First-principles data

[r2SCAN + Landauer transport] O-doped (112̄4)[11̄00] symmetric tilt grain boundary in hcp Ru, interstitial segregant, 1.55 atoms/nm² of boundary (remark: this method missed its lab check on pure metals' clean boundaries; may not be converged): specific resistance added to the clean boundary's = -0.080 fΩ m², specific resistance = 0.662 fΩ m², mean electron reflection probability = 53.9 %, Landauer conductance per area = 0.8137 ×10¹⁵ S/m²
[r2SCAN+rVV10] β-Si₃N₄(0001) functionalized with NH₂ at 6.0/nm² and NH at 6.0/nm², band of the symmetric C-H stretch of CH3 bonded to C (mixed with the antisymmetric C-H stretch of CH3 bonded to O; 2 modes per cell) at the reacting site after the step N-H* + Hf(MeCp)2Me(OMe) → N-Hf(MeCp)2(OMe)* + CH4, supercell cross-section 1.5 nm² (remark: the product may have lower forms): mean length of the stretching bonds = 1.094 Å, Cartesian force constant between the bond's two atoms (along the bond) = 29.5 eV/Å²
[transition-state theory on rev-vdW-DF2//r2SCAN+rVV10] otherwise H-covered Si(001)-2×1, with one As atom in the nearest like top site that isn't bonded to the site, reaction Si2H6(g) → SiH3* + SiH3* (dissociative adsorption) at the two atoms of one dimer (bare Si and bare Si), no H on As, 2.36 nm² cell (remark: r2SCAN+rVV10 missed its lab check on barriers): log10 of the rate of crossing the barrier in s⁻¹ (from the gas at 1 Torr, per free site, 400 °C) = 1.3, log10 of the rate of crossing the barrier in s⁻¹ (from the gas at 1 Torr, per free site, 600 °C) = 1.5, log10 of the rate of crossing the barrier in s⁻¹ (from the gas at 1 Torr, per free site, 800 °C) = 1.7, log10 of the rate of crossing the barrier in s⁻¹ (from the gas at 1 Torr, per free site, 1000 °C) = 1.9, log10 of the rate constant of crossing the barrier in s⁻¹ (from the adsorbed state, 400 °C) = 9.2, log10 of the rate constant of crossing the barrier in s⁻¹ (from the adsorbed state, 600 °C) = 10.0
[RPBE] Ru solute at the Σ5(310)[001] STGB in fcc Ir, one solute per 0.94 nm² of boundary area (remark: the same calculation in r2SCAN missed its lab check): segregation energy from a substitutional site in bulk Ir (negative if bound) (most stable site) = -0.06 eV
[r2SCAN] baddeleyite-type HfO₂, C–Ti complex (C_O–Ti_Hf), ground-state configuration in each charge state (remark: not checked against measurements): lowest principal value of the elastic dipole (positive if it expands the crystal) (charge +4, Fermi level at the valence band top) = -2.0 eV, middle principal value of the elastic dipole (positive if it expands the crystal) (charge +4, Fermi level at the valence band top) = 5.0 eV, highest principal value of the elastic dipole (positive if it expands the crystal) (charge +4, Fermi level at the valence band top) = 11.1 eV
[ωB97M-V//ωB97X-D3(BJ)] Ir(O)H₂⁻(g) → Ir(O)H⁻(g) + H(g) (remark: not checked against measurements): dissociation energy at 0 K = 3.05 eV
[r2SCAN] amorphous InGaZnO4 of low density (5.24 g/cm³), In atom (neighbours O at 2.09, 2.12, 2.16, 2.16 and 2.21 Å; nearest metal Ga at 3.00 Å; 4.37 Å from the defect) at interstitial H (charge 0; as H on metal; nearest metals Zn at 1.7 Å, Zn at 1.8 Å, In at 3.0 Å, Zn at 3.1 Å and Ga at 3.5 Å) (remark: a learned potential made the glass; the structure isn't a minimum in HSE06; this method's Ga and In couplings were 30 to 70% too small in two measured radicals; the isotropic part lacks core polarization; this form is never the stable one in HSE06): isotropic ¹¹⁵In hyperfine coupling = -52.1 MHz, principal ¹¹⁵In hyperfine value (smallest in size) = -46.7 MHz, principal ¹¹⁵In hyperfine value (middle in size) = -54.5 MHz, principal ¹¹⁵In hyperfine value (largest in size) = -55.0 MHz
[r2SCAN] In-Ga-Zn oxide (amorphous, 1:3:2 metal atomic ratio), Zn atom (neighbours O at 1.88, 2.02 and 2.27 Å; H at 1.57 Å; nearest metal Zn at 3.11 Å; 1.57 Å from the defect) at an O vacancy holding two H (charge 0; as two H on metals; the missing O was bonded to 1 Ga and 3 Zn; nearest metals Ga at 1.8 Å, Zn at 2.0 Å, Zn at 2.2 Å, Zn at 2.2 Å and Ga at 3.0 Å) (remark: not checked against measurements; a learned potential made the glass; with the core hole its sign may differ): initial-state Zn 1s binding-energy shift (relative to its element's mean in the defect-free film) = 0.70 eV, initial-state Zn 1s binding-energy shift (relative to the same atom without the defect) = 1.22 eV
[rev-vdW-DF2//r2SCAN+rVV10] clean Si(001)-(2×1) surface, εxx = εyy = +1.5%, reaction SiH4(g) → SiH3* + H* (dissociative adsorption) at the two atoms of one dimer (bare Si and bare Si), periodic surface cell, 2.44 nm² (remark: not checked against measurements): adsorption energy before reaction (negative if bound) = -0.36 eV, reaction energy (from the separated reactants to the product) = -2.03 eV
[r2SCAN with half a core hole] In-Ga-Zn oxide (amorphous, 3:1:2 metal atomic ratio), O atom (neighbours Zn at 1.83 Å (which has 3 O), In at 2.09 Å (5 O), In at 2.11 Å (6 O); 2.98 Å from the defect) at an O vacancy (charge +2; the missing O was bonded to 2 In and 2 Zn; nearest metals Zn at 1.9 Å, In at 2.2 Å, In at 2.3 Å, Zn at 2.5 Å and In at 3.6 Å), 1 eV broadening applied, energy calibrant: measured ZnO peak (remark: such values missed their lab check; a learned potential made the glass): onset of the O K-edge absorption (where the cross-section reaches 0.25 Mb) = 531.68 eV, centroid of the O K-edge absorption (over 528 to 548 eV) = 538.61 eV, peak energy of the O K-edge absorption (1st of 4 peaks) = 534.2 eV, peak energy of the O K-edge absorption (2nd of 4 peaks) = 539.8 eV, peak energy of the O K-edge absorption (3rd of 4 peaks) = 542.4 eV, peak energy of the O K-edge absorption (4th of 4 peaks) = 546.0 eV
[r2SCAN+rVV10//rev-vdW-DF2] conversion of adsorbed CH₂CH and adsorbed oxygen into adsorbed C₂H₂ and adsorbed OH on Rh(211) (remark: not checked against measurements; the slab's lower magnetic state isn't used): reaction energy (each species adsorbed separately) = -0.78 eV
[rev-vdW-DF2] C2H2 adsorbed on Al-terminated θ-CuAl2(001): shortest bond from adsorbate C to surface Al = 2.00 Å, C-H bond length within the adsorbate = 1.10 Å, C-C bond length within the adsorbate = 1.40 Å
[r2SCAN+rVV10] amorphous TiO2, reaction Ti-O + H2O → Ti-OH + H-O of one molecule with one Ti-O bond, at one 1.88 Å bond picked for a low transition state, with the attacked Ti bonded to 5 O, and the leaving O to 3 Ti at angles of 101° and 127° to the bond, in the product (remark: a learned potential made the glass; other bonds change too; the attacked bond doesn't fully break): Bader charge of the attacked Ti = 2.33 e, Bader charge of the leaving O = -1.27 e, Bader charge of the molecule's O = -1.26 e, Bader charge of the transferred H = 0.64 e
[HSE06+rVV10 on r2SCAN+rVV10 geometries] one iridium atom on a free-standing graphene sheet with a double-vacancy defect (remark: not checked against measurements; leaving the opening costs more): barrier to pass through the sheet from where it lands = 0.70 eV
[PBE0-D3(BJ)] gaseous [Zn(NEtMe)2]2: dipole moment = 0.00 D, HOMO energy = -5.27 eV, calculated HOMO-LUMO gap = 5.02 eV, zero-point energy = 1158.2 kJ/mol, standard entropy at 298 K = 730 J/(mol K), harmonic wavenumber of the strongest infrared band = 2936 cm-1
[ωB97M-V//ωB97X-D3(BJ)] cleavage of the HfCl₃–H bond in gas-phase HfHCl₃ (remark: not checked against measurements): bond dissociation energy at 0 K = 3.28 eV
[B2GP-PLYP-D3(BJ)//ωB97X-D3(BJ)] cleavage of the WF₄Cl–Cl bond in gas-phase WF₄Cl₂ (remark: not checked against measurements): bond dissociation energy at 0 K = 3.00 eV
[r2SCAN on r2SCAN+rVV10 geometries] hydroxylated α-Al2O3(0001), with 15.3 bridging OH per nm², surface O atom (bonded to 2 Al, and to Si of the adsorbate; 0.1 Å above the adsorbate-free surface's top heavy atom) beside the adsorbed product of the step O-H* + SiH2I2 → O-SiH2I* + HI, coverage 0.73 per nm² (remark: the product may have lower forms): Bader charge of O (ground state) = -1.64 e, Bader charge of O (with the core hole, counting its charge) = -0.94 e
[r2SCAN] In-Ga-Zn oxide (amorphous, 1:1:4 metal atomic ratio), O atom (bonded to 1 In and 3 Zn; 3.14 Å from the defect) at an O vacancy holding one H (charge +1; as H on metal; the missing O was bonded to 1 In and 3 Zn; nearest metals Zn at 1.9 Å, Zn at 1.9 Å, Zn at 1.9 Å, In at 2.4 Å and Zn at 3.4 Å) (remark: not checked against measurements; a learned potential made the glass; without the cell's charged background, about 0.2 eV higher per unit of positive charge; with the core hole its sign may differ): initial-state O 1s binding-energy shift (relative to its element's mean in the defect-free film) = 0.40 eV, initial-state O 1s binding-energy shift (relative to the same atom without the defect) = 0.16 eV
[optB88-vdW//rev-vdW-DF2] surface reaction CH₃OH(a) → CH₃(a) + OH(a) over Si-terminated IrSi(011) (axes b < a < c) (remark: not checked against measurements): reaction energy (each species adsorbed separately) = -1.74 eV
[r2SCAN+rVV10 on r2SCAN geometries] lithium interstitial in amorphous Si₄O₅N₂, defect charge +1, ensemble average over cells (remark: not checked against measurements; a learned potential made the glass): barrier to migrate 10 Å from its lowest site = 0.70 eV
[r2SCAN+rVV10] Ag adatom on bare TiN(100) (remark: the program warned about an electronic state): distance to the nearest Ti atom (at the easiest hop's saddle) = 2.67 Å, height above the clean surface's outermost atom (at the easiest hop's saddle) = 2.60 Å, Bader charge (at the easiest hop's saddle) = -0.41 e, magnitude of its Hirshfeld spin moment (at the easiest hop's saddle) = 0.00 μB
[ωB97M-V//ωB97X-D3(BJ)] gaseous IrOBr, name: bromooxoiridium (remark: a ground state's spin is unsure): Ir 5d share of the extra electron's orbital in the relaxed anion = 57 %, O 2p share of the extra electron's orbital in the relaxed anion = 28 %, Br 4p share of the extra electron's orbital in the relaxed anion = 6 %, Ir 6s share of the extra electron's orbital in the relaxed anion = 6 %, root-mean-square radius of the extra electron's orbital in the relaxed anion = 1.6 Å
[RPBE//r2SCAN+rVV10] clean Si(001)-(2×1) surface, εxx = εyy = +3.0%, reaction 2 Sb (top layer) → Sb2(g) + a dimer vacancy (desorption of a group V dimer) at the two atoms of one dimer (bare Sb and bare Sb), periodic surface cell, 2.51 nm² (remark: not checked against measurements): reaction energy (to the separated products) = 4.59 eV
[HSE06 (partly with r2SCAN force constants) + T-matrix and Boltzmann transport] wurtzite GaN (space group P6₃mc, hexagonal), As on the Ga site, uncharged defects, mean over crystal directions (remark: the same calculation in r2SCAN missed its lab check): lattice thermal conductivity at 300 K (1e17 defects/cm³) = 238 W/(m K), lattice thermal conductivity at 300 K (1e18 defects/cm³) = 234 W/(m K), lattice thermal conductivity at 300 K (1e19 defects/cm³) = 204 W/(m K), lattice thermal conductivity at 300 K (1e20 defects/cm³) = 117 W/(m K), lattice thermal conductivity at 300 K (1e21 defects/cm³) = 47.0 W/(m K)
[r2SCAN+rVV10] a-SiO₂ slab with 4.1 surface OH per nm², tetrakis(dimethylamido)hafnium adsorbed on a full inhibitor layer of bis(dimethylamino)dimethylsilane (bound by SiMe2(NMe2)2 + H* → SiC4H12N* + C2H7N; 2.1 per nm²), less one molecule per cell,, simulation cell cross-section 1.45 nm² (remark: not checked against measurements; one patch of a glass that a learned potential made; the reference layer relaxed to a lower form; the slab has a lower form): molecular adsorption energy (negative if bound) = -0.76 eV
[CCSD(T)//ωB97X-D3(BJ)] BCl₃(OH₂) → BCl₃ + H₂O (gas phase) (remark: not checked against measurements): bond dissociation energy at 0 K = 0.20 eV
[PBEsol + defect scattering theory] Rh₂Si (space group Pnma, orthorhombic), O at an interstitial site (remark: not checked against measurements): residual resistivity in the dilute limit (averaged over directions) = 47.3 μΩ cm per at.%
[HSE06 on r2SCAN geometries] In-Ga-Zn oxide (amorphous, 2:1:3 metal atomic ratio), O atom (bonded to 1 In, 1 Ga and 1 Zn; 3.61 Å from the defect) at an O vacancy holding two H (charge +2; as one H on metal and a hydroxyl; the missing O was bonded to 1 In and 3 Zn; nearest metals Zn at 1.7 Å, Zn at 2.2 Å, Zn at 2.2 Å, In at 2.5 Å and Zn at 3.0 Å) (remark: such values missed their lab check; a learned potential made the glass): quadrupole coupling C_Q of ¹⁷O = 4.35 MHz
[PBEsol] monoclinic (P21/c) Hf0.5Zr0.5O2 with Ga on 18.8% of the cation sites and compensating vacancies on 4.69% of the O sites, stress-free, one quasi-random Hf13Zr13Ga6O61 cell (remark: not checked against measurements): energy relative to the polar Pca21 phase = -76.7 meV per formula unit
[r2SCAN+rVV10] unsupported (001) nanosheet comprising 8 cationic layers of m-Hf₀.₅Zr₀.₅O₂ (P21/c), Hf/Zr/Hf/Zr plane sequence, 2 O replaced per side per 27 Å² cell, with 2 F for every O removed (remark: not checked against measurements): mean cation Bader charge in cation layer 7 (counted from the face with the higher vacuum level) = 2.66 e, mean cation Bader charge in cation layer 8 (counted from the face with the higher vacuum level) = 2.76 e
[RPBE//rev-vdW-DF2] reaction Ru(CH3NC(CH3)NCH2)* → Ru* + CH3NC(CH3)NCH2* on Ru/Si-terminated CsCl-type RuSi(110) (remark: this method puts whole depositions too far uphill): reaction energy (each species adsorbed separately) = 0.44 eV